[DD-PBE0 on HSE06 geometries] diamond-cubic Ge (Fd-3m), S on Ge's site next to interstitial O, at the measured lattice, charge +1, spin 1/2, about C1 symmetry, nucleus: Ge with 4 Ge at 2.44 to 2.45 Å, 3.92 Å from the atom with the most spin (remark: the isotropic part lacks core polarization): isotropic ⁷³Ge hyperfine coupling a = -23.3 MHz, axial ⁷³Ge hyperfine coupling b (A∥ = a + 2b) = -1.27 MHz
[LAK on r2SCAN geometries] a-In–Ga–Zn–O with cation ratio In:Ga:Zn = 1:3:6, H atom (neighbours Zn at 1.69 Å (which has 3 O), Zn at 1.69 Å (3 O); nearest O at 2.63 and 2.71 Å) at an O vacancy holding one H (charge +1; as H on metal; the missing O was bonded to 1 Ga and 3 Zn; nearest metals Zn at 1.8 Å, Zn at 1.8 Å, Zn at 2.7 Å, Zn at 2.9 Å and Ga at 2.9 Å) (remark: such values missed their lab check, which had only other elements; a learned potential made the glass; includes a lasting rearrangement of the glass): quadrupole coupling C_Q of ²H = 0.055 MHz, field-gradient asymmetry η = 0.59
[r2SCAN on HSE06 geometries] monoclinic hafnium(IV) oxide, Ca(Hf)–Ti(Hf) pair, charge -1, spin 1/2, about C1 symmetry, nucleus: Ca with 7 O at 2.19 to 2.53 Å, part of the defect, 4.51 Å from the atom with the most spin (remark: this charge is never the stable one): quadrupole coupling eQVzz/h of ⁴³Ca = -5.00 MHz, net spin on the atom (in its Voronoi cell) = 0.007 electrons
[DD-PBE0 on HSE06 geometries] hafnium zirconate (Pc), Al(Hf)–Y(Zr) pair, polar orthorhombic phase, Hf and Zr in alternate (001) planes, charge -1, spin 1/2, about C1 symmetry, nucleus: Al with 6 O at 1.91 to 2.02 Å, part of the defect, 1.93 Å from the atom with the most spin (remark: this charge is never the stable one): quadrupole coupling eQVzz/h of ²⁷Al = 3.19 MHz, net spin on the atom (in its Voronoi cell) = -0.008 electrons
[rev-vdW-DF2] β-Si3N4(0001) with surface densities of 6.0 nm⁻² for NH2 and 6.0 nm⁻² for NH, band of the antisymmetric C-H stretch of CH3 bonded to O (4 modes per cell) at the reacting site after the step N-H* + Si(nPr)(OMe)3 → N-Si(nPr)(OMe)2* + MeOH, 1.5 nm² cell (remark: not checked against measurements; the product may have lower forms): infrared intensity (per cell, field normal to the surface) = 14 km/mol
[rev-vdW-DF2] SiHCl2* on Si-terminated PtSi(011) (b < a < c) at a preadsorbed Pt coverage of 17.7 nm⁻², 1.58 nm² cell (remark: this method missed its lab check on clean surfaces; an adsorbed state may be short-lived): formation energy (against HCl(g), SiH4(g) and H2(g)) = -3.12 eV, change in adsorption energy from the clean surface (positive if weaker) = -0.50 eV
[r2SCAN] amorphous In-Ga-Zn oxide (In:Ga:Zn = 1:2:1), O atom (bonded to 1 In, 1 Ga and 1 Zn; 3.75 Å from the defect) at interstitial H (charge +1; as a hydroxyl; nearest metals Zn at 2.3 Å, In at 2.4 Å, Ga at 2.6 Å, In at 2.6 Å and Ga at 2.8 Å) (remark: such values missed their lab check; a learned potential made the glass): quadrupole coupling C_Q of ¹⁷O = 5.44 MHz, field-gradient asymmetry η = 0.21
[ωB97M-V//PBE0-D3(BJ)] gas-phase reaction IrH(PF3)4 → IrH(PF3)3 + PF3 (remark: not checked against measurements): Gibbs energy of reaction at 700 K and 1 bar = 27 kJ/mol
[LDA on r2SCAN+rVV10 geometries] free-standing ZrO2 slab (parent phase: monoclinic P21/c, orientation: (-111), cation layers: 6), bare, doped with 2 Ga for Zr and 1 O vacancy per 44 Å² cell, dopants in the outermost cation layer (remark: the same calculation in r2SCAN+rVV10 missed its lab check): segregation energy from the film's middle (negative if favorable) = -0.782 eV per Ga
[RPBE+D4] Ti diffusion in Cu (bulk) (remark: the same calculation in r2SCAN missed its lab check): migration barrier of the pair of substitutional Ti and a vacancy on Cu sites = 0.76 eV
[r2SCAN] AlP (F-43m), Cu on Al's site at the Al core of the 30° Shockley partial, Burgers vector 1/6⟨112⟩, line along ⟨110⟩, glide plane (111), core structure: glide set, with its core atoms paired along the line, one defect per 15.5 Å of line (remark: this method missed its lab check in Si): binding energy to the dislocation (positive if they attract, Fermi level 55% of the way up the gap, charge 0 at the core and -1 in the bulk) = 1.87 eV, binding energy to the dislocation (positive if they attract, charge 0) = 2.39 eV
[RPBE] Mn_6 on clean TaC(100), lowest form found, unreacted with the surface (remark: the same calculation in r2SCAN+rVV10 missed its lab check): binding energy per atom against isolated adatoms (positive if bound) = 0.83 eV, energy to detach one atom as an isolated adatom = 0.78 eV, binding energy per atom against free atoms (positive if bound) = 2.52 eV, energy to split into adsorbed clusters of 4 and 2 atoms = 0.94 eV, energy to split into adsorbed clusters of 3 and 3 atoms = 1.55 eV
[RPBE on r2SCAN geometries] gallium interstitial in amorphous WN, relaxed from the largest voids, mean over sites (remark: the same calculation in r2SCAN missed its lab check; a learned potential made the glass; some hops end in hardly any well; the glass settled further at some sites; a lower path may be missing; an estimate, as the glass settled further at some sites; other atoms move most in some hops; single hops understate the barrier to diffusion): solution energy at the easiest hop's saddle (against bulk Ga) = 2.83 eV
[r2SCAN+rVV10] one scandium atom on an unsupported 1T-phase HfSe2 monolayer with one selenium vacancy on the upper side, where it lands from above (remark: this method missed its lab check): height above the sheet's mid-plane = 2.33 Å
[optB88-vdW on rev-vdW-DF2 geometries] OH-terminated α-Al2O3(0001) with a bridging OH density of 15.3 nm⁻², ordered monolayer of the silanetriol C11H27NO3Si (O-H* + R-Si(OH)3 → O-Si(OH)2R* + H2O, R = 11-aminoundecyl), 3.41 molecules per nm², 2 per cell (remark: not checked against measurements; the silanes aren't cross-linked): reaction energy per molecule (from the uncoated surface and the gas, negative if favourable) = -1.77 eV
[r2SCAN on HSE06 geometries] aluminium nitride, Hf(Al)–Y(Al) pair, charge -1, spin 1, about Cs symmetry, nucleus: N with 2 Al at 1.80 Å, 1 Hf at 2.12 Å and 1 Y at 2.20 Å, 2.12 Å from the atom with the most spin (remark: in a test radical the isotropic part was over 25% off the all-electron value): isotropic ¹⁴N hyperfine coupling a = 1.86 MHz, axial ¹⁴N hyperfine coupling b (A∥ = a + 2b) = -1.01 MHz
[r2SCAN+rVV10 + transition-state theory with a kT/h prefactor] Si dangling bond back-bonded to two N and one O near the Si4O5N2/Si(001) interface, 1.9 Å into the amorphous Si4O5N2 from interface 1, total charge 0, reaction: Si-Cl + H2O → Si-OH + HCl (remark: one path at one site in one model; more than one step, with one saddle converged; not checked against measurements): log10 of the zero-point-corrected forward rate per second (at 125 °C) = -8.5, log10 of the zero-point-corrected forward rate per second (at 400 °C) = 0.4, log10 of the zero-point-corrected reverse rate per second (at 125 °C) = -14.7, log10 of the zero-point-corrected reverse rate per second (at 400 °C) = -3.2
[r2SCAN] amorphous oxide of In and Zn in the atomic ratio 1:1, O atom (bonded to 3 In and 1 Zn; 2.54 Å from the defect) at an O vacancy holding two H (charge +2; as one H on metal and a hydroxyl; the missing O was bonded to 3 In and 1 Zn; nearest metals Zn at 1.8 Å, In at 2.2 Å, In at 2.3 Å, In at 2.8 Å and In at 3.0 Å) (remark: not checked against measurements; a learned potential made the glass; without the cell's charged background, about 0.2 eV higher per unit of positive charge; with the core hole its sign may differ): initial-state O 1s binding-energy shift (relative to its element's mean in the defect-free film) = 0.12 eV, initial-state O 1s binding-energy shift (relative to the same atom without the defect) = 0.33 eV
[r2SCAN] gallium monophosphide, N(P)–O(P) pair, charge +1, Cs symmetry, local vibrational mode: the 3rd highest of 6, shared by the defect's N and O: share of the mode's kinetic energy (on the defect's N) = 0.67, share of the mode's kinetic energy (on the defect's O) = 0.18, angle of the motion from a ⟨111⟩ direction (for the defect's N) = 0 degrees
[RPBE] O substituting for N at the (10-11) twin boundary in WC-type TaN, one solute atom per 0.90 nm² (remark: not checked against measurements): segregation energy from a substitutional site in bulk TaN (negative if bound) (most stable site) = -0.63 eV
[transition-state theory with Eckart tunneling on ωB97M-V//ωB97X-D3(BJ)] gas-phase reaction Hf(MeCp)2(CH3)2 + Si(OH)(CH3)(OSiH3)2 → Hf(OSi(CH3)(OSiH3)2)(MeCp)(CH3)2 + MeCpH, second reactant: a molecular model of a silanol beside a methyl; surface modeled: a low-k organosilicate; MeCpH: 1-methylcyclopentadiene (remark: not checked against measurements; part of the path wasn't followed, so the barrier may be higher): log10 of the rate constant in cm³ molecule⁻¹ s⁻¹ (100 °C, high-pressure limit) = -24.3, log10 of the rate constant in cm³ molecule⁻¹ s⁻¹ (200 °C, high-pressure limit) = -23.0, log10 of the rate constant in cm³ molecule⁻¹ s⁻¹ (300 °C, high-pressure limit) = -22.1, log10 of the rate constant in cm³ molecule⁻¹ s⁻¹ (400 °C, high-pressure limit) = -21.4
[HISS] bixbyite In2O3 (Ia-3), Ir on In's site, on the In site with 6 O neighbours at a mean 2.18 Å, net spin 3 μB at charge +3 and 2 μB at charge +2 (remark: the carrier changes its orbital on the way; such barriers missed their lab check, and real ones can be far lower): Marcus capture barrier (electron capture at charge +3) = 1.51 eV
[rev-vdW-DF2] phosphorus atom adsorbed on the Al termination of Al3Ti(110), 1.4 P atoms/nm², most stable site: height of P above the clean surface's top atoms = 1.19 Å, distance from P to the nearest Al = 2.33 Å, distance from P to the nearest Ti = 2.48 Å, Bader charge of P = -1.59 e
[r2SCAN+rVV10] a Si dangling bond (backed by one Ge, one O and one Si) near the interface of HfO2/SiO2 on Si0.75Ge0.25(001) strained to Si, 0.6 Å into the Si0.75Ge0.25 from interface 1, the upper (001) face of Si0.75Ge0.25 against SiO2, total charge 0, reaction: Si-H + H2S → Si-SH + H2 (remark: one path at one site in one model; an end point may not be fully relaxed; the products have a lower arrangement; not checked against measurements): energy of the final state relative to the neutral passivated site alone and H2S in the gas = -0.09 eV